{"formula": "Na2SiTeO6", "sg": "R3", "case": "V substituting for Te, 1 in 4", "xc": "GGA-PBEsol", "total magnetization of the cell [Bohr magnetons]": 1, "max. atomic spin moment ms [Bohr magnetons]": 0.142}
{"formula": "H2MnPCO6", "sg": "C2/m", "case": "Ni substituting for Mn, 1 in 4", "xc": "PBEsol+U", "total magnetization of the cell [Bohr magnetons]": 17, "max. atomic spin moment ms [Bohr magnetons]": 4.719}
{"formula": "KBaSb", "sg": "P31m", "case": "neutral Ba vacancy, 27-atom cell", "xc": "r²SCAN", "remark": "doubtful: the moment doesn't fit the electron count, so bands are partly filled on this k-mesh", "total magnetization of the cell [Bohr magnetons]": 1.216, "max. atomic spin moment ms [Bohr magnetons]": 0.378}
{"formula": "iridium indium bismuth oxide (IrIn2BiO8)", "sg": "Cmmm, orthorhombic", "case": "neutral vacancy on the O sublattice (next to 1 Bi, 1 In and 1 Ir), supercell size: 24 atoms", "xc": "r²SCAN", "remark": "not the ground state", "total magnetization of the cell [Bohr magnetons]": 4, "max. atomic spin moment ms [Bohr magnetons]": 0.932}
{"formula": "Ti2Pt2InBi intermetallic", "sg": "Fdd2, orthorhombic", "case": "Au substituting for Pt, 1/8 substitution", "xc": "vdW-DF-cx", "remark": "doubtful", "total magnetization of the cell [Bohr magnetons]": 0.418, "max. atomic spin moment ms [Bohr magnetons]": 0.169}
{"formula": "magnesium molybdenum nitride (MgMoN2)", "sg": "P63/mmc, hexagonal", "case": "Au substituting for Mo, 1/8 substitution", "xc": "BEEF-vdW", "remark": "doubtful", "total magnetization of the cell [Bohr magnetons]": 0.249, "max. atomic spin moment ms [Bohr magnetons]": 0.058}
{"formula": "VLi2GeO5", "sg": "P4/nmm, tetragonal", "case": "Mg substituting for Li, Mg doping level: 25%", "xc": "HLE16", "total magnetization of the cell [Bohr magnetons]": 3.001, "max. atomic spin moment ms [Bohr magnetons]": 1.813}
{"formula": "indium tin vanadium bromide (InSnVBr6)", "sg": "P312, trigonal", "case": "Cd substituting for In, 1/6 substitution", "xc": "r²SCAN", "total magnetization of the cell [Bohr magnetons]": 13, "max. atomic spin moment ms [Bohr magnetons]": 2.309}
{"formula": "EuBi2O4Cl", "sg": "P4/mmm", "case": "neutral Eu vacancy, 32-atom cell", "xc": "HSE12s", "total magnetization of the cell [Bohr magnetons]": 15, "max. atomic spin moment ms [Bohr magnetons]": 5.969}
{"formula": "beta-cristobalite SiO2", "sg": "I-42d", "case": "Pd substituting for Si, 1 in 16", "xc": "r²SCAN", "total magnetization of the cell [Bohr magnetons]": 2, "max. atomic spin moment ms [Bohr magnetons]": 0.838}
{"formula": "NbCoGe", "sg": "F-43m", "case": "W substituting for Nb, 1 in 8", "xc": "r2SCAN+rVV10", "remark": "doubtful: the moment doesn't fit the electron count, so bands are partly filled on this k-mesh", "total magnetization of the cell [Bohr magnetons]": 0.536, "max. atomic spin moment ms [Bohr magnetons]": 0.074}
{"formula": "cesium uranium sulfide (Cs2US4)", "sg": "I4/mmm, tetragonal", "case": "Nb substituting for U, 1/5 substitution", "xc": "M05", "remark": "doubtful", "total magnetization of the cell [Bohr magnetons]": 1}
{"formula": "Ni3In", "sg": "P63/mmc", "case": "Nb substituting for In, 1 in 6", "xc": "HSE", "remark": "doubtful", "total magnetization of the cell [Bohr magnetons]": 8.81}
{"formula": "Ga4In4Se7Te", "sg": "Pm, monoclinic", "case": "Pb substituting for In (site 1 of 4), 1/8 substitution", "xc": "r2SCAN+D3(BJ)", "remark": "doubtful", "total magnetization of the cell [Bohr magnetons]": 0.185, "max. atomic spin moment ms [Bohr magnetons]": 0.033}
{"formula": "Sc7NiBr12", "sg": "R-3", "case": "neutral Br vacancy (site 2 of 2), 40-atom cell", "xc": "r2SCAN0", "total magnetization of the cell [Bohr magnetons]": 3, "max. atomic spin moment ms [Bohr magnetons]": 0.778}
{"formula": "Ba3Sc2Cu2O5S2", "sg": "I4/mmm", "case": "neutral Sc-on-Cu antisite, 28-atom cell", "xc": "r2SCAN+rVV10", "remark": "doubtful: the moment doesn't fit the electron count, so bands are partly filled on this k-mesh", "total magnetization of the cell [Bohr magnetons]": 0.632, "max. atomic spin moment ms [Bohr magnetons]": 0.328}
{"formula": "sodium uranium oxide (Na4UO5)", "sg": "I4/m, tetragonal", "case": "neutral Na self-interstitial, supercell size: 40 atoms", "xc": "PBEsol+U", "total magnetization of the cell [Bohr magnetons]": 1, "max. atomic spin moment ms [Bohr magnetons]": 0.227}
{"formula": "double perovskite strontium aluminum tantalate", "case": "Ir substituting for Ta, 1/4 substitution", "xc": "revTPSS", "total magnetization of the cell [Bohr magnetons]": 2, "max. atomic spin moment ms [Bohr magnetons]": 1.066}
{"formula": "CaGa4O7", "sg": "C2/c", "case": "C substituting for O (site 2 of 4), 3.57% C", "xc": "LDA", "total magnetization of the cell [Bohr magnetons]": 2, "max. atomic spin moment ms [Bohr magnetons]": 1.373}
{"formula": "scheelite-type lutetium orthovanadate", "case": "Ge substituting for vanadium, 1/4 substitution", "xc": "BEEF-vdW", "total magnetization of the cell [Bohr magnetons]": 0.999, "max. atomic spin moment ms [Bohr magnetons]": 0.115}
{"formula": "kesterite CZTSe", "case": "Cr substituting for Sn, Cr doping level: 20%", "xc": "r2SCAN+rVV10", "total magnetization of the cell [Bohr magnetons]": 2.003, "max. atomic spin moment ms [Bohr magnetons]": 2.892}
{"formula": "cesium potassium molybdenum fluoride (Cs2KMoF6)", "sg": "Fm-3m, cubic", "case": "Ba substituting for Cs, 1/6 substitution", "xc": "r²SCAN", "total magnetization of the cell [Bohr magnetons]": 8, "max. atomic spin moment ms [Bohr magnetons]": 1.956}
{"formula": "chalcopyrite silver aluminum telluride", "case": "Hf substituting for Ag, 1/10 substitution", "xc": "GGA-PBEsol", "remark": "doubtful: the moment doesn't fit the electron count, so bands are partly filled on this k-mesh", "total magnetization of the cell [Bohr magnetons]": 2.263, "max. atomic spin moment ms [Bohr magnetons]": 0.837}
{"formula": "Al4NP2As", "sg": "Pmm2, orthorhombic", "case": "neutral vacancy on the P sublattice (site 2 of 2), supercell size: 32 atoms", "xc": "vdW-DF", "total magnetization of the cell [Bohr magnetons]": 1, "max. atomic spin moment ms [Bohr magnetons]": 0.148}
{"formula": "wolframite-type gallium tantalate", "case": "Ni substituting for Ta, 1/4 substitution", "xc": "r2SCAN+rVV10", "total magnetization of the cell [Bohr magnetons]": 1, "max. atomic spin moment ms [Bohr magnetons]": 0.327}
{"formula": "CaSb2F12", "sg": "C2, monoclinic", "case": "neutral vacancy on the F sublattice (site 1 of 6), supercell size: 45 atoms", "xc": "rVV10", "total magnetization of the cell [Bohr magnetons]": 1, "max. atomic spin moment ms [Bohr magnetons]": 0.153}
{"formula": "Ga4VO8", "sg": "C2/m", "case": "Sn substituting for Ga (4-fold site), 1 in 8", "xc": "r²SCAN", "total magnetization of the cell [Bohr magnetons]": 3, "max. atomic spin moment ms [Bohr magnetons]": 1.281}
{"formula": "barium hafnium selenide (Ba2HfSe4)", "sg": "P21/m, monoclinic", "case": "Ta substituting for Hf, 1/4 substitution", "xc": "SOGGA11", "total magnetization of the cell [Bohr magnetons]": 1, "max. atomic spin moment ms [Bohr magnetons]": 0.429}
{"formula": "TlC4O2F2", "sg": "P-1, triclinic", "case": "P substituting for O (site 2 of 2), P doping level: 12.5%", "xc": "GGA-PBEsol", "total magnetization of the cell [Bohr magnetons]": 1, "max. atomic spin moment ms [Bohr magnetons]": 0.197}
{"formula": "thallium zirconium bromide (Tl2ZrBr6)", "sg": "R-3, rhombohedral", "case": "Pb substituting for Tl, 1/8 substitution", "xc": "LDA", "remark": "doubtful: the moment doesn't fit the electron count, so bands are partly filled on this k-mesh", "total magnetization of the cell [Bohr magnetons]": 0.842, "max. atomic spin moment ms [Bohr magnetons]": 0.189}
{"formula": "stannite-type silver zinc tin sulfide", "case": "Fe substituting for Sn, 1/4 substitution", "xc": "r²SCAN", "total magnetization of the cell [Bohr magnetons]": 4.001, "max. atomic spin moment ms [Bohr magnetons]": 3.588}
{"formula": "Pd3Ni intermetallic", "sg": "P4/mmm, tetragonal", "case": "neutral vacancy on the Ni sublattice, supercell size: 32 atoms", "xc": "HSE", "remark": "doubtful: the run may have ended in a false, metastable or unconverged electronic or spin state", "total magnetization of the cell [Bohr magnetons]": 14.27, "max. atomic spin moment ms [Bohr magnetons]": 1.385}